Al10Fe2Dy [Cmcm] / PBE / lattice parameter a: 8.931 angstrom / unit-cell edge length b: 10.12 angstrom / cell parameter along the c axis: 8.974 angstrom